Computed values

DD-PBE0 on HSE06 geometries run on diamond cubic Si (Fd3̄m, no. 227), Ga-Al pair (Ga(Si)–Al(Si)), charge -1, spin 1/2, about C3v symmetry, nucleus: Si with 3 Si at 2.34 to 2.35 Å and 1 Al at 2.41 Å, 4.04 Å from the atom with the most spin, mean of 3 alike (remark: the isotropic part lacks core polarization) finished: ²⁹Si a_iso = -8.14 MHz, b(²⁹Si) (A∥ = a + 2b) = -2.71 MHz